First-principles data

* NiPd$_{2}$CoFe$_{2}$Mn$_{2}$ in Fmmm, no. 69: BEEF-vdW (remark: doubtful: it includes the strain energy of another functional's geometry) energy of mixing from Fe4CoPd2Ni and Mn4CoPd2Ni in the I4/mmm structure 67.45 meV/atom